r2SCAN predicts that tetragonal lithia (Li₂O) (space group P4₂/mnm, No. 136) has a shear modulus of 31 GPa and a Young's modulus of 80 GPa. Experimentally, Li2O (Fm-3m) has a Young's modulus of 140 GPa (ceramic).

r2SCAN gives Ti2TaSn2C2 (space group P-3m1) a shear modulus of 77.8 GPa and a Young's modulus of 196 GPa.

r²SCAN+rVV10 predicts that PbBi4S7 (space group P-3m1) has a shear modulus of 22 GPa and a Young's modulus of 56 GPa.

LDA gives orthorhombic Cu₂NiGe (copper nickel germanide) (space group Pmmn, No. 59) a shear modulus of 57 GPa and a Young's modulus of 156 GPa.

PBEsol predicts that MgPd3Te4 (space group P-3m1) has a shear modulus of 19 GPa and a Young's modulus of 53 GPa.

r2SCAN predicts that orthorhombic ScInI₆ (scandium indium iodide) (space group Pnnm, No. 58) has a shear modulus of 3 GPa and a Young's modulus of 9 GPa.

r²SCAN+D4 predicts that Sb14Te3 (space group P-3m1) has a shear modulus of 14 GPa and a Young's modulus of 33 GPa.

r2SCAN gives hexagonal Ti₂Mo₃N₆ (titanium molybdenum nitride) (space group P6₃/mcm, No. 193) a shear modulus of 151 GPa and a Young's modulus of 385 GPa.

r2SCAN gives orthorhombic Li₂BeO₂ (lithium beryllium oxide) (space group Pna2₁, No. 33) a shear modulus of 80 GPa and a Young's modulus of 195 GPa.

PBEsol predicts that Ni2GaAl (space group P4/mmm) has a shear modulus of 64 GPa and a Young's modulus of 171 GPa.

r²SCAN+rVV10 predicts that cubic In₄Sb₃As (space group P-43m, No. 215) has a shear modulus of 23 GPa and a Young's modulus of 60 GPa.

r2SCAN predicts that tetragonal Pt-Cu compound PtCu₈ (space group I4/mmm, No. 139) has a shear modulus of 61 GPa and a Young's modulus of 165 GPa.